Simulation summary

1. orthorhombic antimony selenide (Sb2Se3) (Pnma, orthorhombic), +1.5% biaxial strain parallel to (100), zero out-of-plane strain: PBE+D3(BJ) strain energy Es 3.340 meV/atom, average of the two in-plane principal stresses (tension taken as positive) 1.351 GPa
2. Cd4Hg2SeS5 (P3m1), +1.5% biaxial strain in the (11-20) plane: r2SCAN strain energy Es 3.095 meV/atom, average of the two in-plane principal stresses (tension taken as positive) 1.269 GPa
3. cubic ordered Ge2.5Si0.5N4 (F-43m, cubic), biaxial ε∥ = +1%, (111) plane: PBE strain energy Es 3.331 meV/atom, average of the two in-plane principal stresses (tension taken as positive) 5.474 GPa
4. ScAlO3 (R3m), -1% uniaxial strain along [11-20]: rigid-ion Morse (force field) strain energy Es 0.725 meV/atom, longitudinal stress in uniaxial tension (+) or compression (−) -2.277 GPa
5. monoclinic CaAgZn (C2/m, monoclinic), +1.5% biaxial strain parallel to (001), zero out-of-plane strain: PET-OMAD-S (machine-learned potential) strain energy Es 3.579 meV/atom, average of the two in-plane principal stresses (tension taken as positive) 1.751 GPa
6. ordered In0.5Ga0.5S0.5Se0.5, two-dimensional structure, in-plane εxx = εyy = -1.5%: LDA strain energy Es 4.551 meV/atom, average in-plane stress (tensile positive) -1.472 N/m
7. Pd2Se3S (P21), +1.5% biaxial strain in the (001) plane, other dimensions held: rev-vdW-DF2 (remark: doubtful) strain energy Es 5.656 meV/atom
8. α-CsCl (Pm-3m), +1.5% biaxial strain in the (110) plane: PET-OMAD-S+D3(BJ) (machine-learned potential) strain energy Es 1.829 meV/atom, average of the two in-plane principal stresses (tension taken as positive) 0.591 GPa